## isolated neutral Sc–Cu atom pair, state: lowest found, ratio: interaction energy / unscreened nuclear repulsion energy
scalar-relativistic r2SCAN results
remark: not checked against measurements
screening function at an interatomic distance of 1.1 Å: 0.00551
screening function at an interatomic distance of 1.2 Å: 0.00367
screening function at an interatomic distance of 1.3 Å: 0.00240
screening function at an interatomic distance of 1.4 Å: 0.00154
screening function at an interatomic distance of 1.5 Å: 0.000963
screening function at an interatomic distance of 1.6 Å: 0.000567